Simulation summary

Formula & System & Functional & Remark & Result \\
\hline
(0001) face of 4H-SiC with a single hydrogen atom on every outermost silicon & aniline adsorbed, 0.98 nm² cell, gas at 10 Pa & transition-state theory on r²SCAN+rVV10 & not checked against measurements; on the hexagonally stacked one of this polytype's two terraces & log10 of the equilibrium fractional coverage by the intact molecule at 250 °C, ignoring reactions -8.6 \\
SiOCH modeled as methylated amorphous SiO$_{2}$ with 2.8 Si-CH$_{3}$ and 1.4 OH groups per nm², following O-H* + MoO$_{2}$Br$_{2}$ → O-MoO$_{2}$Br* + HBr & H2 adsorbed, 1.45 nm² cell, gas at 10 Pa & transition-state theory on r²SCAN+rVV10 & not checked against measurements; one patch of a glass that a learned potential made; the slab may have a lower form & log10 of the equilibrium fractional coverage by the intact molecule at 250 °C, ignoring reactions -7.5 \\
clean (111) surface of copper & tetraisopropoxohafnium adsorbed on a full inhibitor layer of butanethiol (bound by BuSH → C4H9S* + ½ H2; 6.1 per nm²), less one molecule per cell,, 1.48 nm² cell, gas at 10 Pa & transition-state theory on optB88-vdW//r²SCAN+rVV10 & not checked against measurements; with estimated vibrations & log10 of the equilibrium fractional coverage by the intact molecule at 250 °C, ignoring reactions -4.8 \\
amorphous HfO$_{2}$ surface bearing 6.7 OH groups per nm² & tetrakis(dimethylamido)hafnium adsorbed on a full inhibitor layer of (diethylamino)trimethylsilane (bound by SiMe3(NEt2) + H* → SiC3H9* + C4H11N; 2.5 per nm²), 1.19 nm² cell, gas at 10 Pa & transition-state theory on ωB97M-V//r²SCAN+rVV10 & not checked against measurements; one patch of a glass that a learned potential made; with estimated vibrations & log10 of the equilibrium fractional coverage by the intact molecule at 250 °C, ignoring reactions -6.3 \\
H/O/TiN(111) with a full O layer on the next-layer N sites and an H:O ratio of 1:3, H sitting on O & Mo(CO)6 adsorbed, 0.93 nm² cell, gas at 10 Pa & transition-state theory on r²SCAN+rVV10 & not checked against measurements & log10 of the equilibrium fractional coverage by the intact molecule at 250 °C, ignoring reactions -8.7 \\
clean (0001) surface of ruthenium & tetrakis(dimethylamido)hafnium adsorbed on a full inhibitor layer of HCOOH (bound by HCOOH → CHO2* + ½ H2; 7.6 per nm²), less one molecule per cell,, 1.57 nm² cell, gas at 10 Pa & transition-state theory on r²SCAN+rVV10 & not checked against measurements; with estimated vibrations & log10 of the equilibrium fractional coverage by the intact molecule at 250 °C, ignoring reactions -6.9 \\
amorphous Si$_{3}$N$_{4}$ surface with 4.3 NH$_{2}$ nm⁻² and 4.3 NH nm⁻² & MoO2Br2 adsorbed on a full inhibitor layer of acetic acid (bound by AcOH + NH2* → C2H3O2* + NH3; 4.3 per nm²), 1.16 nm² cell, gas at 10 Pa & transition-state theory on HSE06-D3(BJ)//r²SCAN+rVV10 & not checked against measurements; one patch of a glass that a learned potential made; the slab has a lower form; with estimated vibrations & log10 of the equilibrium fractional coverage by the intact molecule at 400 °C, ignoring reactions -5.0 \\
clean (110) surface of tungsten & bis(ethylcyclopentadienyl)ruthenium adsorbed on a full inhibitor layer of acetylacetone (enol) (bound by Hacac → C5H7O2* + ½ H2; 2.7 per nm²), less one molecule per cell,, 1.48 nm² cell, gas at 10 Pa & transition-state theory on optB88-vdW//r²SCAN+rVV10 & not checked against measurements; with estimated vibrations & log10 of the equilibrium fractional coverage by the intact molecule at 250 °C, ignoring reactions -0.1 \\